When a Ga atom (bonded to 4 O; 3.45 Å from the defect) at an O vacancy holding two H (charge 0; as two H on metals; the missing O was bonded to 4 Zn; nearest metals Zn at 1.7 Å, Zn at 1.8 Å, Zn at 2.8 Å, Zn at 2.9 Å and Zn at 3.7 Å) in amorphous Ga-Zn oxide (Ga:Zn = 1:5) is calculated with HSE06 on r2SCAN geometries (remark: such values missed their lab check; a learned potential made the glass), the ⁷¹Ga quadrupolar coupling constant C_Q is -23.0 MHz. We ran LAK on r2SCAN geometries on a Ga atom (bonded to 4 O; 2.41 Å from the defect) at interstitial H (charge -1; as a hydroxyl; nearest metals Ga at 2.3 Å, In at 2.4 Å, Ga at 2.4 Å, Ga at 2.6 Å and In at 3.0 Å) in amorphous-phase InGaZnO4 (remark: such values missed their lab check; a learned potential made the glass; metals trap two of the electrons, and in HSE06 such forms are almost never as stable as charge +1; includes a lasting rearrangement of the glass) and found that its ⁷¹Ga quadrupolar coupling constant C_Q is 18.7 MHz. We ran r2SCAN on a Ga atom (bonded to 4 O; 3.81 Å from the defect) at an O vacancy holding two H (charge +2; as one H on metal and a hydroxyl; the missing O was bonded to 3 Ga; nearest metals Ga at 1.8 Å, Ga at 2.4 Å, Ga at 2.8 Å, Ga at 2.9 Å and Ga at 3.1 Å) in amorphous In-Ga-Zn oxide (In:Ga:Zn = 1:4:1) (remark: such values missed their lab check; a learned potential made the glass) and found that its ⁷¹Ga quadrupolar coupling constant C_Q is 23.1 MHz and its quadrupolar asymmetry is 0.69. We ran r2SCAN on a Ga atom (bonded to 5 O at 1.81 to 2.11 Å) in amorphous Ga2O3 (defect-free, quenched sample 1) (remark: such values missed their lab check; a learned potential made the glass) and found that its ⁷¹Ga quadrupolar coupling constant C_Q is 21.7 MHz and its quadrupolar asymmetry is 0.19. When a Ga atom (bonded to 5 O; 3.89 Å from the defect) at an O vacancy holding one H (charge -1; as H on metal; the missing O was bonded to 1 In and 3 Zn; nearest metals Ga at 1.5 Å, In at 1.8 Å, Zn at 2.5 Å, Zn at 2.6 Å and Zn at 3.3 Å) in amorphous In-Ga-Zn oxide (In:Ga:Zn = 1:1:4) is calculated with LAK on r2SCAN geometries (remark: such values missed their lab check; a learned potential made the glass; metals trap two of the electrons, and in HSE06 such forms are almost never as stable as charge +1), the ⁷¹Ga quadrupolar coupling constant C_Q is -15.8 MHz. We ran HSE06 on r2SCAN geometries on a Ga atom (bonded to 4 O; 2.71 Å from the defect) at interstitial H (charge +1; as a hydroxyl; nearest metals Ga at 2.2 Å, Zn at 2.4 Å, Zn at 2.5 Å, Zn at 2.6 Å and Ga at 2.7 Å) in amorphous Ga-Zn-O with Ga:Zn = 1:1 (remark: such values missed their lab check; a learned potential made the glass) and found that its ⁷¹Ga quadrupolar coupling constant C_Q is 11.7 MHz. When a Ga atom (bonded to 4 O at 1.80 to 1.86 Å) in amorphous indium gallium zinc oxide with an atomic ratio of In:Ga:Zn = 3:1:2 (defect-free quenched configuration #3) is calculated with LAK on r2SCAN geometries (remark: such values missed their lab check; a learned potential made the glass), the ⁷¹Ga quadrupolar coupling constant C_Q is -10.9 MHz. When a Ga atom (bonded to 4 O; 2.55 Å from the defect) at an O vacancy holding two H (charge +2; as one H on metal and a hydroxyl; the missing O was bonded to 1 In, 2 Ga and 1 Zn; nearest metals Ga at 1.7 Å, Ga at 2.2 Å, In at 2.4 Å, Zn at 2.5 Å and Zn at 3.6 Å) in amorphous indium gallium zinc oxide with an atomic ratio of In:Ga:Zn = 1:2:1 is calculated with HSE06 on r2SCAN geometries (remark: such values missed their lab check; a learned potential made the glass; the sign means little, as η is near 1), the ⁷¹Ga quadrupolar coupling constant C_Q is 19.4 MHz. When a Ga atom (bonded to 4 O; 2.71 Å from the defect) at interstitial H (charge -1; as a hydroxyl; nearest metals Zn at 2.4 Å, In at 2.7 Å, Ga at 2.7 Å, Zn at 2.7 Å and In at 2.8 Å) in amorphous indium gallium zinc oxide with an atomic ratio of In:Ga:Zn = 1:3:2 is calculated with HSE06 on r2SCAN geometries (remark: such values missed their lab check; a learned potential made the glass; metals trap two of the electrons, and in HSE06 such forms are almost never as stable as charge +1; includes a lasting rearrangement of the glass), the ⁷¹Ga quadrupolar coupling constant C_Q is 11.4 MHz. When a Ga atom (bonded to 4 O at 1.83 to 1.88 Å) in amorphous In-Ga-Zn oxide (In:Ga:Zn = 1:3:6) (defect-free, quenched sample 1) is calculated with r2SCAN (remark: such values missed their lab check; a learned potential made the glass), the ⁷¹Ga quadrupolar coupling constant C_Q is 18.7 MHz and the quadrupolar asymmetry is 0.35. When a Ga atom (bonded to 4 O; 3.91 Å from the defect) at an O vacancy (charge +2; the missing O was bonded to 2 Ga and 2 Zn; nearest metals Ga at 2.1 Å, Zn at 2.4 Å, Zn at 2.8 Å, Ga at 3.0 Å and Zn at 3.4 Å) in amorphous Ga-Zn oxide (Ga:Zn = 1:2) is calculated with LAK on r2SCAN geometries (remark: such values missed their lab check; a learned potential made the glass; includes a lasting rearrangement of the glass), the ⁷¹Ga quadrupolar coupling constant C_Q is 23.8 MHz. We ran HSE06 on r2SCAN geometries on a Ga atom (bonded to 4 O at 1.83 to 1.87 Å) in amorphous indium gallium zinc oxide with an atomic ratio of In:Ga:Zn = 2:2:1 (defect-free quenched configuration #6) (remark: such values missed their lab check; a learned potential made the glass) and found that its ⁷¹Ga quadrupolar coupling constant C_Q is 15.4 MHz.